Simulation summary

crystal & space group & case & theory & distance between Li and its nearest neighbor N in the +4 charge state [Å] & lithium displacement from the lattice site in the +4 charge state [Å] & distance between Li and its nearest neighbor N in the +3 charge state [Å] & lithium displacement from the lattice site in the +3 charge state [Å] & distance between Li and its nearest neighbor N in the +2 charge state [Å] & lithium displacement from the lattice site in the +2 charge state [Å] \\
\hline
ordered In$_{0.125}$Al$_{0.875}$N & #8 & $\mathrm{Li_{Al}}$ defect, ordered alloy, Wyckoff position 2a, coordinated by 4 N at an average distance of 1.91 Å & hybrid DFT (HSE06) & 1.92 & 1.05 & 1.83 & 0.94 & 1.87 & 0.41 \\